{"compound": "orthorhombic SnTi₃", "system": "(001) face, outermost layer SnTi3, subsurface SnTi3", "method": "DFT-r2SCAN", "WF [eV]": 4.15}
{"compound": "Al₂₀GdV₂", "space_group": "Fd-3m, #227", "system": "(100) face, outermost layer 4 Al, subsurface Al", "method": "DFT-r2SCAN", "WF [eV]": 4.34}
{"compound": "Al₃Fe₄Ge", "space_group": "P4/mmm, #123", "system": "(100) face, outermost layer 4 Fe, subsurface Al₃Ge", "method": "DFT-r2SCAN", "WF [eV]": 4.13}
{"compound": "IrSi₃Tb", "space_group": "I4mm, #107", "system": "(101) face, outermost layer Si, subsurface Si and Ir", "method": "DFT-r2SCAN", "WF [eV]": 4.78}
{"compound": "Fe₁₂Hf₂P₇", "space_group": "P-6, #174", "system": "(11-20) face, outermost layer P, subsurface Fe", "method": "DFT-r2SCAN", "WF [eV]": 4.00}
{"compound": "shandite-type Ni₃S₂Tl₂", "system": "(01-12) face, outermost layer S, subsurface 2 Ni", "method": "DFT-r2SCAN", "WF [eV]": 5.56}
{"compound": "Ca₂CuGe₂", "space_group": "C2/m, #12", "system": "(001) face, outermost layer CaGe, subsurface CaGe", "method": "DFT-r2SCAN", "WF [eV]": 3.32}
{"compound": "BaCaSn₃", "space_group": "Cmce, #64", "system": "(100) face, outermost layer 2 Sn, subsurface Ba₂Sn₄", "method": "DFT-r2SCAN", "WF [eV]": 4.00}
{"compound": "La4MgIr", "space_group": "F-43m", "system": "(100) surface, ending in half a plane of Mg over 2 Ir", "method": "DFT-r2SCAN", "WF [eV]": 3.23}
{"compound": "HoZrSb", "space_group": "I4/mmm", "system": "(101) surface, ending in half a plane of Zr over Ho", "method": "r2SCAN+rVV10", "WF [eV]": 3.24}
{"compound": "Y2Fe2B2C", "space_group": "C2/m", "system": "(001) surface, ending in Y over B", "method": "DFT-r2SCAN", "WF [eV]": 2.23}
{"compound": "B₃CoMo₃", "space_group": "Cmcm, #63", "system": "(100) face, outermost layer B3CoMo3, subsurface B3CoMo3", "method": "DFT-r2SCAN", "WF [eV]": 4.35}